DFT results

Compound; Case; Functional; Remark; Result
gaseous ReO⁺; cation of: rhenium monoxide; ωB97M-V//ωB97X-D3(BJ); a ground state's spin is unsure; ground-state multiplicity 5
gaseous PdH⁺; cation of: palladium monohydride; ωB97M-V//ωB97X-D3(BJ); -; ground-state multiplicity 1
gaseous TiCl2I⁻; anion of: dichloroiodotitanium; ωB97M-V//ωB97X-D3(BJ); -; ground-state multiplicity 3
gaseous ReS2⁺; cation of: rhenium disulfide; ωB97M-V//ωB97X-D3(BJ); a ground state's spin is unsure; ground-state multiplicity 3
gaseous InMe(NH2)⁻; anion of: amido(methyl)indium; ωB97M-V//ωB97X-D3(BJ); a structure keeps a stray imaginary mode; ground-state multiplicity 1
gaseous VH3; name: vanadium trihydride; ωB97M-V//ωB97X-D3(BJ); -; ground-state multiplicity 3
gaseous CrOBr; name: bromooxochromium; ωB97M-V//ωB97X-D3(BJ); -; ground-state multiplicity 4
gaseous TiCl⁺; cation of: titanium monochloride; ωB97M-V//ωB97X-D3(BJ); -; ground-state multiplicity 3
gaseous Ru(CO)2(NH3); name: amminedicarbonylruthenium; ωB97M-V//ωB97X-D3(BJ); -; ground-state multiplicity 1
gaseous HfF(NMe2)⁻; anion of: (dimethylamido)fluorohafnium; ωB97M-V//ωB97X-D3(BJ); -; ground-state multiplicity 2
gaseous Mo(NH2); name: amidomolybdenum; ωB97M-V//ωB97X-D3(BJ); a structure keeps a stray imaginary mode; ground-state multiplicity 6
gaseous [NiBr2]2; -; ωB97M-V//PBE0-D3(BJ); "spin-contaminated; a ground state's spin is unsure"; spin multiplicity of the ground state 1
gaseous V(NH2)3⁻; anion of: triamidovanadium; ωB97M-V//ωB97X-D3(BJ); -; ground-state multiplicity 4
gaseous RhCl2; -; ωB97M-V//PBE0-D3(BJ); -; spin multiplicity of the ground state 4
gaseous MoH(CO)3⁺; cation of: tricarbonylhydridomolybdenum; ωB97M-V//ωB97X-D3(BJ); -; ground-state multiplicity 1
gaseous ReH2⁻; anion of: rhenium dihydride; ωB97M-V//ωB97X-D3(BJ); -; ground-state multiplicity 5